Q: What does rev-vdW-DF2 give for Zn₃In₂S₆ (space group No. 156)?
A: The lattice constant a is 3.880 Å and the lattice constant c is 18.319 Å.
In the lab, it shows a = 3.87, c = 18.9 Å (X-ray diffraction).

Task: estimate the GGA-PBEsol result for C15 NdPt₂.
Answer: lattice constant a 7.697 Å
Experimentally, it has a = 7.694 Å (C15 Cu2Mg type).

Task: estimate the SCAN result for zinc-blende ZnS.
Answer: lattice constant a 5.374 Å
Measurements on it find a = 5.409 Å (sphalerite, 298 K).

Task: estimate the PBE+D3 result for alpha-germanium.
Answer: lattice constant a 5.700 Å
In the lab, it shows a = 5.66 Å (298 K).